Computed values

[N12] monoclinic AsCa2I2Mg2P (space group P2/m, #10) (remark: doubtful: it includes the strain energy of another functional's geometry): energy of mixing ΔE_mix (reference states: Ca4PAsI2 and Mg4PAsI2, both in space group P2/m) = 2.851 meV per atom